MFM capacitor at V = 0 (film: Pca21 Hf0.5Zr0.5O2 (001), both electrodes: TaN (111) with Ta termination), 8 cation planes thick, ordered alloy, rock-salt TaN strained to fit the film, abrupt single-domain model, polarization counted from cubic fluorite, with 1/2 O added and 1/2 H added for each outermost cation at its top interface, polarized toward the top interface, at the interface that the polarization points toward by r2SCAN+rVV10 (remark: not checked against measurements; an electrode reconstructed) -> areal density of contacts from the film's H to the electrode's Ta 6.3 per nm², shortest length of contacts from the film's H to the electrode's Ta 1.83 Å, mean length of contacts from the film's H to the electrode's Ta 1.89 Å, areal density of contacts from the film's O to the electrode's Ta 13.9 per nm², shortest length of contacts from the film's O to the electrode's Ta 1.97 Å, mean length of contacts from the film's O to the electrode's Ta 2.06 Å